Simulation summary

crystal	space group	case	functional	remark	result
CdHgS2	No. 122	(100) biaxial strain, ε = +1%	SevenNet-0+D3(BJ) (machine-learned potential)	without LO-TO splitting	ω_max(Γ) 277 cm-1
ScMo2Al4	No. 139	-	DFT (PBEsol)	-	mean atomic volume 16 Å3/atom
Au2GeSTe2	No. 156	cell parameters taken from In2GeSTe2	HSE06 hybrid DFT	-	calculated energy gap 0.0 eV
Pt5Se6Te4	No. 156	pressure: 1 GPa	r2SCAN meta-GGA	-	electronic DOS in a window of about ±0.4 eV centered on the Fermi energy 0.303 states/eV per atom
Cu3Au-type Mn3Ge	-	under uniaxial strain of +1.2% in the [001] direction	r2SCAN meta-GGA	-	D_calc 7.247 g/cm³; average nearest-neighbour interatomic distance 2.666 Å; shortest Mn–X distance (X in the first shell) 2.666 Å; longest center-to-vertex distance in the Mn coordination polyhedron 2.687 Å; average lateral strain -0.356 %
TiS2	No. 60	-	PBEsol+DMFT	-	max. long-lived d moment (PM state) 0.000 μB; maximum instantaneous local moment of a d shell 1.427 μB
W2Se3Te	No. 156	(0001) biaxial strain, ε = +1.5%	optB88-vdW	without LO-TO splitting	ω_max(Γ) 282 cm-1
Ga3B4P7	No. 119	pressure: 6 GPa	DFT-LDA	doubtful: the gap is so narrow that the bands may be crossed or inverted	calculated smallest direct gap 0.127 eV
CaLa2Se3	No. 164	-	PET-OMat-S (machine-learned potential)	-	softest optical mode frequency at q = 0 (negative if unstable) 80.99 cm-1
RbLiSnCl6	No. 149	pressure: 3 GPa	BLYP	-	relative permittivity εr (electronic contribution, averaged over directions) 2.911; polarization-averaged long-wavelength refractive index 1.706; extraordinary minus ordinary refractive index -0.065
W2V3C5	P-6m2	-	DFT-LDA	-	mean atomic volume 9 Å3/atom
InGa2AlN2As2	No. 6	pressure: 2 GPa	PBEsol+D3(BJ)	-	electronic DOS in a window of about ±0.2 eV centered on the Fermi energy 0.148 states/eV per atom